Q: What does MACE-MPA-0+D3(BJ) (machine-learned potential) give for Ag1 Li1 Nb2 O6 (R3)?
A: The volume is 11.8 Å³ per atom.

Q: What does PET-OMAD-S (machine-learned potential) give for Ag3 Bi2 Rb3 (P6̄m2)?
A: The volume is 34.0 Å³ per atom.